{"formula": "Sb4S3Se2Te", "sg": "P3m1", "xc": "rev-vdW-DF2", "calculated Eg (direct) [eV]": 0.372}
{"formula": "Li3AuTe2", "sg": "I4132, #214", "xc": "GGA-PBEsol", "formation enthalpy [eV per atom]": -0.7}
{"formula": "RaCaScBiO6", "sg": "F-43m, #216", "xc": "GGA-PBEsol", "remark": "without LO-TO splitting", "top zone-centre optical mode [cm^-1]": 731}
{"formula": "La4Ir3Ga", "sg": "Pmm2, #25", "case": "at 3 gigapascals", "xc": "PET-OMAD-S (machine-learned potential)", "remark": "doubtful: it relaxed to a cell whose proportions differ from the given one's by over 8%", "volume per atom [A^3/atom]": 23}
{"formula": "W4IrRhAl6", "sg": "P-3m1", "xc": "r²SCAN", "volume per atom [A^3/atom]": 14}
{"formula": "ordered Si0.3Ge0.7", "sg": "I-4m2, #119", "xc": "GFN1-xTB (tight binding)", "volume per atom [A^3/atom]": 24}
{"formula": "SrCoS2", "sg": "P4/nmm", "xc": "r²SCAN", "calculated E_gap [eV]": 0.0}
{"formula": "IrCo4Ni", "sg": "P3m1, #156", "xc": "r²SCAN", "net magnetization [Bohr magnetons per atom]": 1.4}
{"formula": "HfW2N", "sg": "P4/nmm, #129", "xc": "AM05", "average DOS within approximately ±0.2 eV of the Fermi level [states/eV per atom]": 0.498}
{"formula": "Ti2TaC", "sg": "P63/mmc, #194", "case": "at 5 gigapascals", "xc": "GGA-PBEsol", "calculated E_gap [eV]": 0.0}
{"formula": "Sr3C", "sg": "Cmme, #67", "case": "at 1 gigapascals", "xc": "GGA-PBEsol", "volume per atom [A^3/atom]": 32}
{"formula": "Sr3CaO4", "sg": "Pm-3m", "xc": "r²SCAN", "formation enthalpy [eV per atom]": -3.0}
{"formula": "TaPt6Pb", "sg": "Amm2, #38", "case": "-0.5% equibiaxial strain in (100)", "xc": "r²SCAN", "largest Pt–ligand distance in the first coordination shell [Å]": 3.081, "(100) out-of-plane strain [%]": 0.587}
{"formula": "Mg2AuInS4", "sg": "I-42m, #121", "case": "+2% equibiaxial strain in (001)", "xc": "r²SCAN", "electron effective mass [m₀]": 0.20}
{"formula": "Sc2S2Te", "sg": "Immm", "case": "+3% biaxial strain in the (001) plane, other dimensions held", "xc": "HSE", "calculated Eg (direct) [eV]": 2.215, "direction-averaged hole mass mh (harmonic mean) [m₀]": 0.315, "energy relative to the unstrained structure [meV per atom]": 20.27, "⟨σ∥⟩ (tension positive) [GPa]": 4.142}
{"formula": "AgYIn2I6", "sg": "R3", "xc": "r²SCAN-L", "electron effective mass [m₀]": 0.81}
{"formula": "ordered Ba0.5Sr0.5AuSF", "sg": "P4mm, #99", "xc": "vdW-DF2", "direction-averaged hole mass mh (harmonic mean) [m₀]": 0.751}
{"formula": "ordered CoPTe0.625Se0.375", "sg": "P1, #1", "case": "-3% equibiaxial strain in (001)", "xc": "GW (G0W0@PBEsol)", "calculated Eg (direct) [eV]": 0.940}
{"formula": "RbLi2BrCl2", "sg": "Immm, #71", "case": "uniaxially strained by +1.6% along [010]", "xc": "HSE", "calculated E_gap [eV]": 6.0}
{"formula": "CoPdAs", "sg": "F-43m, #216", "xc": "LDA", "remark": "without LO-TO splitting", "top zone-centre optical mode [cm^-1]": 251}
{"formula": "W5Mo4", "sg": "I4/mmm, #139", "case": "uniaxially strained by +1.5% along [110]", "xc": "r²SCAN", "volume per atom [A^3/atom]": 16}
{"formula": "La2AsSb", "sg": "R-3m", "xc": "GGA-PBEsol", "average DOS within approximately ±0.4 eV of the Fermi level [states/eV per atom]": 0.233}
{"formula": "ordered AgCl0.5I0.5", "sg": "P3m1, #156", "xc": "GGA-PBEsol", "ΘD (elastic) [K]": 99.28}
{"formula": "YAgAl", "sg": "Pnma, #62", "xc": "LDA", "remark": "doubtful: it includes the strain energy of another functional's geometry", "formation enthalpy [eV per atom]": -0.5}
{"formula": "CF4", "sg": "C2/c", "xc": "B3LYP", "calculated E_gap [eV]": 12.0}
{"formula": "ordered Ba1.5Sr1.25Ca0.25Mg", "sg": "C2/m, #12", "case": "-1% equibiaxial strain in (010)", "xc": "r²SCAN", "unit-cell parameter a [Å]": 8.411, "b-axis length [Å]": 22.16, "cell parameter along the c axis [Å]": 8.411, "ρ [g/cm3]": 2.965, "nearest-neighbor distance averaged over all atoms [Å]": 3.784, "shortest Mg nearest-neighbour distance [Å]": 3.624}
{"formula": "As3Se2S2", "sg": "C2/m", "xc": "GGA-PBEsol", "formation enthalpy [eV per atom]": 0.0}
{"formula": "C20Cl14N4", "sg": "P-1, #2", "case": "at 3 gigapascals", "xc": "HSE06+D3", "calculated E_gap [eV]": 2.0}
{"formula": "V6NO", "sg": "R-3", "xc": "HSE", "calculated E_gap [eV]": 0.0}
{"formula": "C32H30O8S2", "sg": "P-1", "case": "at 0.5 GPa", "xc": "HISS", "calculated Eg (direct) [eV]": 1.292, "direction-averaged hole mass mh (harmonic mean) [m₀]": 5.505}
{"formula": "InGe2Te3", "sg": "Immm", "case": "+3% biaxial strain in the (001) plane, other dimensions held", "xc": "HISS+SOC", "average DOS within approximately ±0.2 eV of the Fermi level [states/eV per atom]": 0.316}
{"formula": "CuMoO4-III", "sg": "P-1", "case": "+2% biaxial strain in the (001) plane", "xc": "r²SCAN", "largest Cu–ligand distance in the first coordination shell [Å]": 2.007, "(001) out-of-plane strain [%]": -1.775}